Simulation summary

Task: estimate the WC result for a (10-10) slab of Mg2Zn (space group P-62m) (18.5 Å thick film) (remark: doubtful: it includes the strain energy of another functional's geometry).
Answer: E_surf 0.90 J/m²